At the DFT (PBEsol) level, B4N3P (space group Amm2) shows a modulus of rigidity (Hill average) of 254.3 GPa, a Young's modulus (Voigt–Reuss–Hill average) of 587.4 GPa, an isotropic Poisson ratio (VRH) of 0.155, a theoretical Vickers hardness (Hv, empirical model) of 38.39 GPa and a polycrystalline longitudinal elastic wave velocity vl of 13.72 km s⁻¹.
At the r2SCAN meta-GGA level, HfTi2N3 (space group C2/m) (-0.5% biaxial strain in the (010) plane) shows a V/N of 10.2 Å³/atom.
At the HSE06 hybrid DFT level, HgScAu (space group P63/mmc) shows a V/N of 19.9 Å³/atom.
At the TASK level, In2Al5Sb6As (space group R3m) shows an electron band mass of 0.21 m_e.
According to r2SCAN meta-GGA, Pb2Cd6Se4Te3S (space group Fmm2) has a theoretical energy band gap of 1.20 eV.
At the MACE-MPA-0 (machine-learned potential) level, PdIn2 (space group I4/mcm) shows a modulus of rigidity (Hill average) of 25.15 GPa, a Young's modulus (Voigt–Reuss–Hill average) of 67.10 GPa, a C11 of 104.4 GPa, a C12 of 62.34 GPa, a C13 of 44.81 GPa and a C33 of 97.23 GPa.
At the HSE06 hybrid DFT level, Sn4S6SeTe (space group R3m) (+3.6% shear strain between [11-20] and [0001]) shows a theoretical Eg (direct) of 0.968 eV, a strain energy of 2.589 meV per atom and a tangential stress of 0.908 GPa.
At the HLE16 level, RbCrI3 (space group C2/m) (no spin) shows a theoretical energy band gap of 0.00 eV.